RPBE//rev-vdW-DF2 gives the reaction Al(acac)(CH3)* → Al(CH3)* + acac* on Ru(0001) (acac: acetylacetonate) (remark: this method puts whole depositions too far uphill) a reaction energy (each species adsorbed separately) of 0.75 eV.
ωB97M-V//r2SCAN+rVV10 gives the reaction Hf* + 4 F* + HNMe2(g) → Hf vacancy + HfF3(NMe2)(g) + HF(g) at a top Hf atom (originally bonded to 6 F) on amorphous HfF₄ (surface area of 1.39 nm² per cell) (remark: r2SCAN+rVV10 missed its lab check on which materials etch; one site of one small amorphous model) an overall reaction energy per atom removed of 4.15 eV.